lanthanum ruthenium aluminum germanide (LaRuAl<sub>4</sub>Ge<sub>2</sub>) (P4/mmm, tetragonal) was studied in r²SCAN, where its PDOS(E<sub>F</sub>) of lanthanum 5d orbitals per eV per atom of La equals 0.25, its PDOS(E<sub>F</sub>) of lanthanum 4f orbitals per eV per atom of La equals 0.13, its PDOS(E<sub>F</sub>) of ruthenium 4d orbitals per eV per atom of Ru equals 0.29, its PDOS(E<sub>F</sub>) of aluminum 3p orbitals per eV per atom of Al equals 0.22, its PDOS(E<sub>F</sub>) of germanium 4s orbitals per eV per atom of Ge equals 0.026 and its PDOS(E<sub>F</sub>) of germanium 4p orbitals per eV per atom of Ge equals 0.14. Within r²SCAN, titanium iridium antimonide (Ti<sub>6</sub>IrSb) (Pm-3, cubic) is found to have a PDOS(E<sub>F</sub>) of titanium 3d orbitals per eV per atom of Ti of 1.32, a PDOS(E<sub>F</sub>) of iridium 5d orbitals per eV per atom of Ir of 0.31, a PDOS(E<sub>F</sub>) of antimony 5s orbitals per eV per atom of Sb of 0.010 and a PDOS(E<sub>F</sub>) of antimony 5p orbitals per eV per atom of Sb of 0.11. Within HSE, CaIrF5 (C2/c) is found to have a theoretical band gap of 3.14 eV. Within r²SCAN+rVV10, C7H7NO3 (P-1) is found to have an effective hole mass along a direction 9 degrees from the crystallographic b axis of 1.5 m0, a hole effective mass at 26 degrees from the direction perpendicular to the bc plane of 2.7 m0 and a hole effective mass m<sub>h</sub>* at 21° to the [10−1] axis of 7.0 m0. Within r²SCAN, AsLa<sub>6</sub>O<sub>12</sub> (R-3, rhombohedral) is found to have an occupation n_4p per As atom of 1.2, an occupied As 4p band centre relative to E<sub>F</sub> of -4.51 eV, an occupation n_2p per O atom of 4.8 and an occupied O 2p band centre relative to E<sub>F</sub> of -1.47 eV. Within r²SCAN, calcium indium oxide (Ca<sub>6</sub>InO<sub>8</sub>) (Fm-3m, cubic) is found to have a ΔE<sub>f</sub> of -2.81 eV per atom. intermetallic NbRh<sub>2</sub>Zn (Pmmn, orthorhombic) was studied in r²SCAN, where its average atomic basin volume of niobium from Bader analysis equals 12.6 Å3, its average atomic basin volume of rhodium from Bader analysis equals 17.0 Å3 and its average atomic basin volume of zinc from Bader analysis equals 11.6 Å3. Within r²SCAN, Sr3Cu2Ag4 (C2/m) is found to have an imaginary dielectric function ε<sub>2</sub> (interband only) at 3 eV of 4.9 and an imaginary dielectric function ε<sub>2</sub> (interband only) at 5 eV of 2.2. scandium cobalt antimonide (ScCo<sub>4</sub>Sb<sub>2</sub>) (P4<sub>2</sub>/mnm, tetragonal) was studied in r²SCAN, where its mean Bader effective charge Q<sub>B</sub> of Sc equals 1.55 e, its mean Bader effective charge Q<sub>B</sub> of Co equals -0.05 e and its mean Bader effective charge Q<sub>B</sub> of Sb equals -0.67 e. Within r²SCAN, intermetallic MgNiSn<sub>3</sub> (C2/m, monoclinic) is found to have a PDOS(E<sub>F</sub>) of nickel 3d orbitals per eV per atom of Ni of 0.34, a PDOS(E<sub>F</sub>) of tin 5s orbitals per eV per atom of Sn of 0.071 and a PDOS(E<sub>F</sub>) of tin 5p orbitals per eV per atom of Sn of 0.36. Within r²SCAN, intermetallic Au<sub>2</sub>ZnAl (P4mm, tetragonal) is found to have a perceptual lightness L* of 83, a redness (a*) of 2, a CIELAB b* of -2 and a CIE 1976 a,b chroma of 3. Within r²SCAN, Y12Cu6In (Im-3) is found to have a V/N of 25.4 Å^3/atom. strontium scandium sulfide (SrSc<sub>2</sub>S<sub>4</sub>) (Cmcm, orthorhombic) was studied in r²SCAN + SOC, where its r2SCAN band gap with spin-orbit coupling equals 1.22 eV. Within r²SCAN, cobalt indium niobium sulfide (CoInNbS<sub>3</sub>) (P2<sub>1</sub>/m, monoclinic) is found to have a resistivity × MFP, worst axis of 707 ×10⁻¹⁶ Ω m². The 121Sb Mössbauer effect in rubidium aluminum antimonide (Rb<sub>3</sub>AlSb<sub>2</sub>) (Ibam, orthorhombic) was studied in r²SCAN+rVV10, where its Sb Mössbauer isomer shift with respect to InSb equals 0.88 mm/s, its nuclear quadrupole coupling constant of antimony equals 7.83 mm/s, its electric field gradient V<sub>zz</sub> at Sb equals -17.9 ×10²¹ V/m² and its antimony electric field gradient (EFG) asymmetry parameter equals 0.27. O<sub>2</sub>Si (C2/m, monoclinic) was studied in r²SCAN, where its electron DOS effective mass equals 0.68 m0, its conduction band effective density of states N<sub>c</sub> at 300 K equals 1.4e+19 cm⁻³, its ΔE to next CB equals 1.52 eV, its DOS effective mass m*<sub>DOS</sub> (holes) equals 23 m0, its 300 K effective density of valence-band states N<sub>V</sub> equals 2.8e+21 cm⁻³ and its splitting of the top two valence bands equals 0.06 eV.